DFT results

[DFT-r2SCAN] GaP (F-43m), substitutional Cu on the Ga site at the Ga-core 30° Shockley partial, Burgers vector 1/6⟨112⟩, line along ⟨110⟩, glide plane (111), core structure: glide set, with its core atoms paired along the line, one defect per 15.4 Å of line: distance from Cu to its nearest atom (at the core, charge 0) = 2.19 Å, Löwdin charge of Cu (at the core, charge 0) = 0.71 e, distance of its best site from the core's centre (charge 0) = 0.8 Å, excess Voronoi volume of its best site in the clean core (charge 0) = 1.9 %
[DFT-r2SCAN] InP (F-43m), Cu on In's site at the In core of the Lomer edge dislocation, Burgers vector 1/2⟨110⟩, line along ⟨110⟩, glide plane (001), core structure: 5/7 ring, one defect per 16.7 Å of line (remark: the crystal between the cell's cores is strongly sheared): distance from Cu to its nearest atom (at the core, charge +1) = 2.20 Å, Löwdin charge of Cu (at the core, charge +1) = 0.78 e, Hirshfeld moment of Cu (at the core, charge +1) = 0.25 μB, distance of its best site from the core's centre (charge +1) = 3.1 Å, excess Voronoi volume of its best site in the clean core (charge +1) = 5.7 %